{"compound": "rhombohedral Bi2MgSnO6", "space_group": "R3, No. 146", "method": "r²SCAN", "net magnetic moment μ [μB/atom]": 0.0}
{"compound": "hexagonal Sc4SnN3(10-12) surface", "space_group": "P6_3/mmc, No. 194", "method": "r²SCAN", "electron work function [eV]": 3.1}
{"compound": "Sr5Bi3", "space_group": "P63/mcm", "method": "r2SCAN+rVV10, from the elastic constants", "polycrystalline longitudinal sound velocity [km s⁻¹]": 3.21, "polycrystalline transverse sound velocity [km s⁻¹]": 1.93, "elastic Debye temperature [K]": 187}
{"compound": "orthorhombic Co8Pt", "space_group": "Cmcm, No. 63", "method": "r2SCAN+rVV10", "maximum on-site magnetic moment [μ_B]": 1.97, "Js [T]": 1.72, "absolute DOS spin polarization at EF [%]": 66, "ferromagnetic stabilization energy relative to the lowest competing magnetic order [meV per magnetic atom]": 89}
{"compound": "orthorhombic CaPdCu(112) surface", "space_group": "Imma, No. 74", "method": "r²SCAN", "surface energy γ [J/m^2]": 1.1}
{"compound": "Ag2HgSiTe4", "space_group": "I-4", "method": "r2SCAN+rVV10", "formation enthalpy [eV atom⁻¹]": -0.1}
{"compound": "Sm2Rh3Zn", "space_group": "R-3m", "system": "(01-12) surface", "method": "r²SCAN", "surface energy γ [J/m^2]": 1.5}
{"compound": "tetragonal Sr5Sn3", "space_group": "I4/mcm, No. 140", "method": "r²SCAN", "mass per unit volume [g/cc]": 4.33, "energy above the lowest-energy combination of other phases [meV/atom]": 4, "cohesion energy [eV atom⁻¹]": 3.09, "N(EF) [per eV per atom]": 0.16}
{"compound": "trigonal ZrSe2", "space_group": "P-3m1, No. 164", "system": "N interstitial defect", "method": "a hydrogen-like model (on r2SCAN+rVV10's band mass)", "remark": "a hydrogen-like estimate", "defect acceptor level above the valence band edge [eV]": 0.01, "ionisation energy of the defect's deepest level with respect to the closer band edge [eV]": 0.01}
{"compound": "monoclinic Ag16Zn8Sn7MoTe8S24", "space_group": "Cm, No. 8", "method": "r2SCAN+rVV10", "remark": "the magnetic order is undecided", "maximum on-site magnetic moment [μ_B]": 1.11, "Js [T]": 0.01, "ferromagnetic stabilization energy relative to the lowest competing magnetic order [meV per magnetic atom]": 0.0}
{"compound": "monoclinic CaGaO2Cl", "space_group": "C2/m, No. 12", "method": "G0W0 from r2SCAN", "calculated G0W0 band gap [eV]": 6.44}
{"compound": "trigonal HfZr2Se6", "space_group": "P-3m1, No. 164", "system": "interstitial Hf", "method": "the study of a defect in HSE06 (with r2SCAN+rVV10's lattice and size correction)", "HSE06 trap depth of the deepest defect level, relative to the nearest band edge [eV]": 0.26}